compound; symmetry; case; theory; remark; formation energy [eV]
tetragonal Al2RuMo5; P-4m2; neutral Al_Ru defect, 32-atom cell, μi = μi(pure element); r2SCAN; -; 0.66
tetragonal YbSi3; I4/mmm; neutral B_i defect, ytterbium-rich, 64 atoms/cell; r2SCAN; doubtful; 1.55
rhombohedral ordered Sc0.5Ga0.5N; R-3m; neutral V_Ga defect, 28-atom cell, μi = μi(pure element); r2SCAN; -; 6.02
monoclinic Al5Cu2Ag; Cm; neutral V_Al defect (next to 8 Al and 5 Cu), 24-atom cell, μi = μi(pure element); SCAN+rVV10; doubtful: it includes the strain energy of another functional's geometry; 1.42